DFT results

When carbon replacing antimony (CSb) in cubic gallium(III) antimonide (q = -1, defect density 1×10²⁰ cm⁻³, RTA at 300 K, without phonon-carrier scattering) is calculated with r2SCAN + T-matrix and Boltzmann transport (remark: this method missed its lab check on dopants that give free carriers; the defect's scattering is probably a little low), the cut-off frequency below which phonon modes account for 50% of the lattice heat conduction is 1.0 THz and the phonon MFP Λ at κ_cum/κL = 50% is 540 nm.